Calculations on TiFe4Ir (F-43m) (+2.4% uniaxial strain along [001]) with GGA-PBEsol yield a volume of 12.0 Å³ per atom.
With GGA-PBEsol, we obtain for Zr2PdAuGa2 (P-3m1) (P-3m1 order with 38% unlike pairs) an energy of formation of -0.71 eV per atom.
With GGA-PBEsol, we obtain for AlCu2Ga4InLa2 (Pmm2) (biaxially strained by +1.5% in the (100) plane) a density of states within about 0.2 eV of the Fermi level of 0.282 states/eV per atom, an energy relative to the unstrained cell of 4.556 meV/atom and a mean in-plane stress, positive in tension of 2.471 GPa.
With rev-vdW-DF2, we obtain for ReNi5Al (P4/mmm) (on the lattice of MnNi5Al) a density of states within about 0.4 eV of the Fermi level of 0.880 states/eV per atom.
Calculations on BeCd3S3Te (Amm2) with HSE yield a calculated band gap of 2.02 eV.
Calculations on MAX-phase AlNTi2 with GGA-PBEsol yield a density of states within about 0.2 eV of the Fermi level of 0.456 states/eV per atom.
Calculations on HfO4Sn (Pm) with GGA-PBEsol yield a volume of 11.6 Å³ per atom.
With GGA-PBEsol, we obtain for MgAu2Ga (Fm-3m) a lowest optical phonon at the zone centre (negative if imaginary) of 68.51 cm⁻¹.
Calculations on BrTe (C2/m) (shear strain of +1.12% between the [010] and [100] directions) with r²SCAN+D3(BJ) yield a calculated smallest direct gap of 1.184 eV.
Calculations on GeP4SnSr2 (I-4) with HSE yield a mean electron mass of 0.48 electron masses.
With r²SCAN, we obtain for Al2AsP4Sb3 (R3m) a density of 3.585 g/cm³, a mean distance to the nearest neighbour of 2.472 Å, a lattice constant a of 3.858 Å, a lattice constant c of 66.64 Å and a mean distance from the Sb site to its 4 nearest neighbours of 2.940 Å.
With PET-OMat-S (machine-learned potential), we obtain for AsBa2Ge2P3 (C2) (-1.6% uniaxial strain parallel to [001]) a volume of 27.1 Å³ per atom.